Calculations on SiSnGe2O8 (P2/m, monoclinic) with PBEsol yield a mean distance from the Si site to its 6 nearest neighbours of 1.830 Å.